First-principles data

gas-phase proton-transfer reaction ScH₂Cl + H₂ → ScH₃ + HCl
functional: collision-limit rate theory on ωB97M-V//ωB97X-D3(BJ)
remark: this method missed its lab check on rates; no saddle was found, and the real rate may be far lower
base-10 logarithm of an upper bound on the probability of reaction per collision (100 °C, high-pressure limit): -30.2
base-10 logarithm of an upper bound on the probability of reaction per collision (200 °C, high-pressure limit): -23.9
base-10 logarithm of an upper bound on the probability of reaction per collision (300 °C, high-pressure limit): -19.7
base-10 logarithm of an upper bound on the probability of reaction per collision (400 °C, high-pressure limit): -16.8

vapor-phase protolysis WOF₄ + CH₃C(O)OH -> WO(CH₃C(O)O)F₃ + HF
functional: collision-limit rate theory on ωB97M-V//ωB97X-D3(BJ)
remark: this method missed its lab check on rates; no saddle was found, and the real rate may be far lower; a second search found a slower path, over a saddle
base-10 logarithm of an upper bound on the probability of reaction per collision (100 °C, high-pressure limit): -1.4
base-10 logarithm of an upper bound on the probability of reaction per collision (200 °C, high-pressure limit): -1.4
base-10 logarithm of an upper bound on the probability of reaction per collision (300 °C, high-pressure limit): -1.3
base-10 logarithm of an upper bound on the probability of reaction per collision (400 °C, high-pressure limit): -1.3